DFT results

| crystal | space group | case | method | remark | result |
|---|---|---|---|---|---|
| PtCuAl2 | No. 119 | - | MS-PBEl | - | density of states within about 0.2 eV of the Fermi energy 0.220 states/eV per atom; Fermi-surface average of vF 8.368 10⁵ m/s |
| Ca4PbTe5 | No. 139 | at 2 GPa | DFT (r2SCAN) | without LO-TO splitting | highest-frequency Γ mode without LO–TO splitting 198 1/cm |
| CoPdAgIn | No. 47 | with the lattice vectors of PtPdAgIn | DFT (r2SCAN) | - | density of states within about 0.2 eV of the Fermi energy 0.394 states/eV per atom; Fermi-surface average of vF 5.891 10⁵ m/s; spin polarisation of the electronic states near the Fermi level -8.53 %; maximum spin magnetic moment on a single atom 1.957 μ_B |
| AgBSeS | No. 9 | - | DFT (PBEsol) | - | isotropic aggregate VP 3.220 km s⁻¹; aggregate shear-wave velocity VS 1.808 km s⁻¹; Debye temperature (elastic) 219.0 K |